[rev-vdW-DF2] elementary step SiBrI2* → SiBrI* + I* on Si-terminated MoSi2(10-11) (hexagonal phase) (remark: this method missed its lab check; the surface itself rearranges): activation barrier from the adsorbed reactant = 0.09 eV
[scalar-relativistic r2SCAN] isolated neutral Kr–Rb atom pair, lowest state found, positive when the dipole vector (− to +) points toward Rb: dipole moment (1.3 Å apart) = -0.74 D, dipole moment (1.4 Å apart) = -0.23 D, dipole moment (1.5 Å apart) = 0.10 D, dipole moment (1.6 Å apart) = 0.42 D, dipole moment (1.8 Å apart) = 0.52 D, dipole moment (2 Å apart) = 0.10 D